GGA-PBE gives W2MoCrN4 in #156 (+1% biaxial strain in the (10-10) plane) (remark: doubtful) a calculated band gap of 0.00 eV.
GGA-PBEsol predicts that ordered In0.6Al0.4Sb in #119 (on the lattice of Ga3Al2Sb5) has a calculated band gap of 0.73 eV.
r²SCAN gives Cu3TaTe3Se in R3m a calculated band gap of 1.17 eV.
GGA-PBE gives AuCu3Ge4 in #10 (on the lattice of AuCu3Sn4) a calculated band gap of 0.00 eV.